Computed values

Q: What does r2SCAN+rVV10 give for La₂YFeBi (space group P4/mmm)?
A: The elastic constant C11 is 109 GPa, the elastic constant C12 is 31.0 GPa, the elastic constant C13 is 38.1 GPa, the elastic constant C33 is 93.8 GPa, the elastic constant C44 is 43.7 GPa and the elastic constant C66 is 37.5 GPa.

Q: What does DFT-r2SCAN give for RhRuF₆ (space group P312)?
A: The m* of holes parallel to the (001) plane is 8.2 mₑ and the c-axis hole effective mass is 3.7 mₑ.

Task: estimate the DFT-r2SCAN result for Ti₂CrIn (space group P4/mmm).
Answer: shortest Ti–Cr bond length 2.63 Å and shortest Ti–In bond length 2.94 Å

Task: estimate the DFT-HSE06 result for SrLaCuTeSe₂ (space group Cmcm).
Answer: calculated energy gap 1.8 eV

Task: estimate the r2SCAN+rVV10 result for silicon diselenide (SiSe₂) (space group P2₁/c).
Answer: m_e* 1.40 mₑ

Task: estimate the r2SCAN+rVV10 result for Cs₂NaErBr₆ (space group Fm3̄m).
Answer: mean atomic volume 35 A^3/atom

Q: What does r2SCAN+rVV10 give for Fr₂LiLaBr₆ (space group Fm3̄m)?
A: The ΔE(VB1–VB2) is 0.00 eV.

Q: What does r2SCAN+rVV10 give for Cs2KI3 (space group P-3m1)?
A: The E_above_hull is 34 meV atom⁻¹, the energy of cohesion is 2.87 eV/atom, the ρ is 3.67 g/cm^3 and the formation enthalpy with spin-orbit coupling is -1.719 eV/atom.

Q: What does DFT-r2SCAN give for La2Pd6BSb (space group R-3m)?
A: The avg. Bader vol. (La) is 22.1 Å^3, the avg. Bader vol. (Pd) is 19.9 Å^3, the avg. Bader vol. (B) is 6.1 Å^3 and the avg. Bader vol. (Sb) is 24.7 Å^3.

Q: What does DFT-r2SCAN give for Y₂Pt₃GaSn₄ (space group P4̄m2)?
A: The 450 nm reflectance is 51 %, the 550 nm reflectance is 53 %, the 633 nm reflectance is 52 % and the 650 nm reflectance is 52 %.

Q: What does DFT-HSE06 give for Cs₄(HSeO₄)(HSO₄)₃ (space group P1)?
A: The calculated E_g (direct) is 6.31 eV and the calculated band gap in the presence of spin-orbit coupling is 6.31 eV.

Task: estimate the DFT-r2SCAN result for CuMgTi(PO4)3 (space group R3c).
Answer: pressure derivative of the band gap 28.2 meV/GPa, calculated band gap volume deformation potential -3.83 eV, calculated change in the smallest direct energy gap per unit volumetric strain -3.94 eV, logarithmic derivative of the magnetic moment with respect to volume -0.14 and B 136 GPa